Computed values

Crystal, Symmetry, System, Theory, Remark, Result
GeBiInTe4, -, sheet, PBE, doubtful: the gap is so narrow that the bands may be crossed or inverted, calculated band-gap energy 0.04 eV
BaMgS2, R-3m, -, MACE-MPA-0 (machine-learned potential), -, E_f -1.62 eV atom⁻¹
Ag2ZnV2F14, C2/m, -, PBE+U, -, net spin moment 0.00 μB/atom
HfNbTi2O8, Cmm2, +2% uniaxial strain along [100], PBEsol, -, maximum first-shell O–neighbour separation r_max 2.075 Å; average strain perpendicular to the loading direction -0.288 %